Computed values

* C4H12Br4CuN2 (space group C2/c), under 3 GPa: r²SCAN+D3(BJ) minimum optical phonon frequency ω_min at the Γ point (imaginary modes negative) 38.52 cm⁻¹
* Cr1 Mo8 (space group I4/mmm), (001) plane strained biaxially by -1%: PET-OMAD-S (machine-learned potential) strain energy E_s 4.263 meV per atom, avg. in-plane stress (+ = tension) -4.635 GPa
* As1 Sb2 Te1 (space group P2/m), P2/m ordering, 67% unlike pairs: PET-MAD-S 1.6 (machine-learned potential) (remark: doubtful) volume per atom 27.9 A^3/atom
* Cd1 Cu2 Ge1 S4 (space group Ama2): DFT (PBEsol) electronic density of states near the Fermi level (within about 0.4 eV) 0.363 states/eV per atom
* Pd1 Si2 Zr2 (space group Immm), +1% strain applied along the [010] axis: DFT (r2SCAN) unit-cell parameter a 3.796 Å, b-axis length 5.461 Å, c 8.235 Å, D_calc 6.713 g/cm^3, mean NN distance 2.562 Å, shortest Pd nearest-neighbour distance 2.444 Å
* Ag2 Co3 Cu2 (space group Cm), under 5 GPa: PBEsol+DMFT largest long-lived d-shell local moment in the paramagnetic state 1.156 Bohr magnetons, maximum equal-time d-shell moment 1.677 Bohr magnetons, m*/m_band 3.102
* Br3 Cs1 Yb1 (space group Pm-3m): WC bulk modulus 26 GPa
* C46H44N6Se2 (space group P-1): HSE06+D3(BJ) computed minimum direct band gap 1.261 eV